Calculated properties

We ran DFT (r2SCAN) on a Zn atom (with a share of the trapped electrons; neighbours O at 1.94, 1.96 and 2.03 Å; nearest metal In at 2.64 Å; 2.23 Å from the defect) at an O vacancy (charge 0; the missing O was bonded to 2 In and 2 Zn; nearest metals In at 1.4 Å, Zn at 2.2 Å, Zn at 2.6 Å, Zn at 2.6 Å and In at 2.7 Å) in amorphous In-Ga-Zn oxide (In:Ga:Zn = 5:1:6) (remark: a learned potential made the glass) and found that its n_s(defect) − n_s(no defect) within the same atom's sphere is 0.06.
We ran DFT (r2SCAN) on an In atom (with a share of the trapped electrons; neighbours O at 2.15, 2.17, 2.24, 2.24 and 2.62 Å; nearest metal In at 2.76 Å; 2.96 Å from the defect) at interstitial H (charge -1; as a hydroxyl; nearest metals In at 2.5 Å, In at 2.6 Å, In at 2.6 Å, In at 2.7 Å and In at 3.0 Å) in amorphous InZnO_x (In/Zn = 5/1) (remark: a learned potential made the glass; it may ionize in a larger cell; metals trap two of the electrons, and in HSE06 such forms are almost never as stable as charge +1; includes a lasting rearrangement of the glass) and found that its n_s(defect) − n_s(no defect) within the same atom's sphere is 0.08.
When a Zn atom (with a share of the trapped electrons; neighbours O at 1.97, 2.03 and 2.11 Å; nearest metal In at 2.73 Å; 2.41 Å from the defect) at interstitial H (charge -1; as a hydroxyl; nearest metals Zn at 2.4 Å, Zn at 2.5 Å, In at 2.5 Å, In at 2.6 Å and In at 2.7 Å) in amorphous InZnO_x (In/Zn = 1/1) is calculated with DFT (r2SCAN) (remark: a learned potential made the glass; it may ionize in a larger cell; metals trap two of the electrons, and in HSE06 such forms are almost never as stable as charge +1; includes a lasting rearrangement of the glass), the n_s(defect) − n_s(no defect) within the same atom's sphere is 0.05.
We ran DFT (r2SCAN) on an In atom (with a share of the trapped electrons; neighbours O at 2.12, 2.17, 2.17 and 2.21 Å; nearest metal In at 2.84 Å; 3.59 Å from the defect) at interstitial H (charge -1; as a hydroxyl; nearest metals Ga at 2.6 Å, Ga at 2.6 Å, In at 2.8 Å, Ga at 3.1 Å and Ga at 3.1 Å) in amorphous In-Ga oxide (In:Ga = 1:5) (remark: a learned potential made the glass; metals trap two of the electrons, and in HSE06 such forms are almost never as stable as charge +1) and found that its n_s(defect) − n_s(no defect) within the same atom's sphere is 0.09.
When a Ga atom (with a share of the trapped electrons; neighbours O at 1.84, 1.96 and 2.08 Å; nearest metal Zn at 2.41 Å; 2.56 Å from the defect) at interstitial H (charge -1; as a hydroxyl; nearest metals Zn at 2.2 Å, Zn at 2.4 Å, Zn at 2.4 Å, Ga at 2.6 Å and In at 2.9 Å) in amorphous InGaZnO_x (In/Ga/Zn molar ratio 1/1/4) is calculated with DFT (r2SCAN) (remark: a learned potential made the glass; it may ionize in a larger cell; metals trap two of the electrons, and in HSE06 such forms are almost never as stable as charge +1), the n_s(defect) − n_s(no defect) within the same atom's sphere is 0.14.
When a Zn atom (with a share of the trapped electrons; neighbours O at 1.97, 2.00 and 2.01 Å; nearest metal Zn at 2.60 Å; 3.12 Å from the defect) at an O vacancy holding one H (charge -1; as H on metal; the missing O was bonded to 1 Ga and 3 Zn; nearest metals Ga at 1.7 Å, Zn at 2.0 Å, Zn at 2.7 Å, Zn at 3.1 Å and Zn at 3.2 Å) in amorphous InGaZnO_x (In/Ga/Zn molar ratio 1/3/6) is calculated with DFT (r2SCAN) (remark: a learned potential made the glass; it may ionize in a larger cell; metals trap two of the electrons, and in HSE06 such forms are almost never as stable as charge +1), the n_s(defect) − n_s(no defect) within the same atom's sphere is 0.07.
When a Zn atom (with a share of the trapped electrons; neighbours O at 1.97, 2.02 and 2.18 Å; nearest metal Zn at 2.45 Å; 1.6 Å from the defect) at an O vacancy holding one H (charge -1; as H on metal; the missing O was bonded to 1 Ga and 3 Zn; nearest metals Zn at 1.5 Å, Zn at 1.6 Å, Zn at 1.8 Å, Zn at 2.0 Å and Zn at 3.3 Å) in amorphous Ga-Zn oxide (Ga:Zn = 1:2) is calculated with DFT (r2SCAN) (remark: a learned potential made the glass; metals trap two of the electrons, and in HSE06 such forms are almost never as stable as charge +1), the n_s(defect) − n_s(no defect) within the same atom's sphere is 0.11.
When an In atom (with a share of the trapped electrons; neighbours O at 2.14, 2.21 and 2.26 Å; nearest metal Ga at 3.13 Å; 1.3 Å from the defect) at an O vacancy (charge 0; the missing O was bonded to 2 In and 1 Zn; nearest metals In at 1.3 Å, In at 2.2 Å, Zn at 2.8 Å, Ga at 3.2 Å and In at 3.5 Å) in amorphous InGaZnO_x (In/Ga/Zn molar ratio 3/1/1) is calculated with DFT (r2SCAN) (remark: a learned potential made the glass; includes a lasting rearrangement of the glass), the n_s(defect) − n_s(no defect) within the same atom's sphere is 0.25.
When a Zn atom (with a share of the trapped electrons; neighbours O at 1.92, 2.08 and 2.19 Å; nearest metal Ga at 2.41 Å; 2.47 Å from the defect) at interstitial H (charge -1; as a hydroxyl; nearest metals Zn at 2.5 Å, Zn at 2.6 Å, In at 2.6 Å, In at 2.8 Å and Ga at 2.9 Å) in non-crystalline InGaZnO4 is calculated with DFT (r2SCAN) (remark: a learned potential made the glass; metals trap two of the electrons, and in HSE06 such forms are almost never as stable as charge +1; includes a lasting rearrangement of the glass), the n_s(defect) − n_s(no defect) within the same atom's sphere is 0.10.
We ran DFT (r2SCAN) on a Ga atom (with a share of the trapped electrons; neighbours O at 1.87, 1.90 and 1.91 Å; nearest metal Ga at 2.49 Å; 4.19 Å from the defect) at interstitial H (charge -1; as a hydroxyl; nearest metals Zn at 2.3 Å, Ga at 2.4 Å, Ga at 2.4 Å, In at 2.8 Å and In at 3.2 Å) in amorphous InGaZnO_x (In/Ga/Zn molar ratio 1/3/2) (remark: a learned potential made the glass; metals trap two of the electrons, and in HSE06 such forms are almost never as stable as charge +1; includes a lasting rearrangement of the glass) and found that its n_s(defect) − n_s(no defect) within the same atom's sphere is 0.09.
When an In atom (with a share of the trapped electrons; neighbours O at 2.12, 2.14, 2.30 and 2.37 Å; nearest metal In at 2.87 Å; 1.69 Å from the defect) at an O vacancy holding one H (charge -1; as H on metal; the missing O was bonded to 2 In and 2 Zn; nearest metals In at 1.3 Å, In at 1.7 Å, In at 2.8 Å, Zn at 3.8 Å and Ga at 3.8 Å) in amorphous InGaZnO_x (In/Ga/Zn molar ratio 3/1/2) is calculated with DFT (r2SCAN) (remark: a learned potential made the glass; metals trap two of the electrons, and in HSE06 such forms are almost never as stable as charge +1), the n_s(defect) − n_s(no defect) within the same atom's sphere is 0.07.
When an In atom (with a share of the trapped electrons; neighbours O at 2.12, 2.14, 2.23 and 2.27 Å; nearest metal Zn at 2.65 Å; 2.04 Å from the defect) at an O vacancy holding one H (charge -1; as H on metal; the missing O was bonded to 1 In and 3 Zn; nearest metals Zn at 1.5 Å, Zn at 1.8 Å, In at 2.0 Å, Zn at 2.5 Å and Zn at 3.1 Å) in amorphous InZnO_x (In/Zn = 1/3) is calculated with DFT (r2SCAN) (remark: a learned potential made the glass; it may ionize in a larger cell; metals trap two of the electrons, and in HSE06 such forms are almost never as stable as charge +1), the n_s(defect) − n_s(no defect) within the same atom's sphere is 0.08.
We ran DFT (r2SCAN) on an In atom (with a share of the trapped electrons; neighbours O at 2.04, 2.10 and 2.13 Å; nearest metal Ga at 2.50 Å; 3.95 Å from the defect) at interstitial H (charge -1; as a hydroxyl; nearest metals Ga at 2.5 Å, Ga at 2.5 Å, In at 2.5 Å, In at 2.6 Å and In at 2.7 Å) in amorphous In-Ga oxide (In:Ga = 3:1) (remark: a learned potential made the glass; metals trap two of the electrons, and in HSE06 such forms are almost never as stable as charge +1) and found that its n_s(defect) − n_s(no defect) within the same atom's sphere is 0.13.
We ran DFT (r2SCAN) on a Ga atom (with a share of the trapped electrons; neighbours O at 1.90, 1.94 and 1.97 Å; nearest metal In at 2.75 Å; 1.58 Å from the defect) at an O vacancy (charge 0; the missing O was bonded to 3 In and 1 Ga; nearest metals Ga at 1.6 Å, In at 1.9 Å, In at 2.4 Å, In at 2.4 Å and Ga at 3.5 Å) in amorphous InGaZnO_x (In/Ga/Zn molar ratio 2/1/2) (remark: a learned potential made the glass) and found that its n_s(defect) − n_s(no defect) within the same atom's sphere is 0.11.
We ran DFT (r2SCAN) on a Zn atom (with a share of the trapped electrons; neighbours O at 1.98, 1.99 and 2.00 Å; nearest metal In at 2.60 Å; 2.25 Å from the defect) at interstitial H (charge -1; as a hydroxyl; nearest metals Zn at 2.3 Å, Zn at 2.3 Å, Zn at 2.6 Å, Zn at 2.7 Å and Zn at 2.9 Å) in amorphous InZnO_x (In/Zn = 1/5) (remark: a learned potential made the glass; it may ionize in a larger cell; metals trap two of the electrons, and in HSE06 such forms are almost never as stable as charge +1) and found that its n_s(defect) − n_s(no defect) within the same atom's sphere is 0.05.
We ran DFT (r2SCAN) on a Ga atom (with a share of the trapped electrons; neighbours O at 1.84, 1.90 and 1.96 Å; nearest metal In at 2.68 Å; 4.01 Å from the defect) at interstitial H (charge -1; as a hydroxyl; nearest metals In at 2.5 Å, Ga at 2.5 Å, In at 2.6 Å, In at 2.6 Å and In at 2.9 Å) in amorphous InGaO_x (In/Ga = 2/1) (remark: a learned potential made the glass; it may ionize in a larger cell; metals trap two of the electrons, and in HSE06 such forms are almost never as stable as charge +1; includes a lasting rearrangement of the glass) and found that its n_s(defect) − n_s(no defect) within the same atom's sphere is 0.12.